Q: What does r²SCAN+rVV10 give for Ba4SbAsO in I4mm?
A: The shear modulus is 20.5 GPa, the Young's modulus is 52.3 GPa, the Poisson ratio is 0.28, the density is 5.24 g/cm³, the hydrostatic bulk modulus is 39.0 GPa and the universal anisotropy index is 0.08.

Task: estimate the r2SCAN result for LaRhAgGa2 in P4/nmm.
Answer: plasma frequency 4.37 eV, rms Fermi velocity 5.36 ×10⁵ m/s, resistivity times mean free path 15.6 ×10⁻¹⁶ Ω m², lowest plasma frequency 3.81 eV, highest plasma frequency 4.62 eV and resistivity times mean free path along best axis 14.3 ×10⁻¹⁶ Ω m²

Task: estimate the r2SCAN result for Ca2PtAu3Ge4 in P-4m2.
Answer: states at the Fermi level per eV per atom of its element (Ca 3d) 0.34, states at the Fermi level per eV per atom of its element (Pt 5d) 0.47, states at the Fermi level per eV per atom of its element (Au 5d) 0.13, states at the Fermi level per eV per atom of its element (Ge 4s) 0.077 and states at the Fermi level per eV per atom of its element (Ge 4p) 0.49

Q: What does r2SCAN give for Y4MgAgZn2 in R-3m?
A: The plasma frequency is 2.93 eV, the rms Fermi velocity is 3.42 ×10⁵ m/s, the resistivity times mean free path is 21.0 ×10⁻¹⁶ Ω m², the lowest plasma frequency is 2.84 eV, the highest plasma frequency is 3.11 eV and the resistivity times mean free path along best axis is 18.4 ×10⁻¹⁶ Ω m².

Q: What does r²SCAN+U give for Mn2O3F in Amm2?
A: The plasma frequency is 1.13 eV, the rms Fermi velocity is 2.18 ×10⁵ m/s, the resistivity times mean free path is 92.5 ×10⁻¹⁶ Ω m², the lowest plasma frequency is 0.63 eV, the highest plasma frequency is 1.53 eV and the resistivity times mean free path along best axis is 48.0 ×10⁻¹⁶ Ω m².

Task: estimate the r2SCAN result for CaCuScTe2Se in Cmcm.
Answer: elastic constant (C11) 106 GPa, elastic constant (C12) 32.0 GPa, elastic constant (C13) 26.8 GPa, elastic constant (C22) 87.9 GPa, elastic constant (C23) 32.8 GPa and elastic constant (C33) 95.3 GPa

Q: What does r2SCAN give for U4Re7Si6 in Im-3m?
A: The mean Bader basin volume (U) is 17.7 Å³, the mean Bader basin volume (Re) is 17.4 Å³ and the mean Bader basin volume (Si) is 14.2 Å³.

Task: estimate the r2SCAN result for β-tantalum heminitride.
Answer: absorption of a small sphere in water (400 to 700 nm) 11 μm²/μm³ and absorption of a small sphere in water (700 to 1350 nm) 4.3 μm²/μm³

Task: estimate the r2SCAN result for AgRhS2 in P3m1.
Answer: r2SCAN gap without the coupling 0.81 eV

Q: What does r2SCAN give for GaPuO4(OH)2 in P-1?
A: The sizes of spin moments (with spin-orbit coupling, Pu) is 0.94 μB.

Task: estimate the r2SCAN result for LaCo2SnN in Cmcm.
Answer: energy of formation -0.51 eV/atom

Task: estimate the r²SCAN shifted to the HSE06 gap result for AgPdAsO6 in P-31c.
Answer: theoretical onset above band gap 0.00 eV, onset of direct absorption at 10 per μm 1.14 eV, direct absorption at 589 nm 64 per μm and efficiency of an ideal solar cell 0.5 μm thick by direct absorption 33.2 %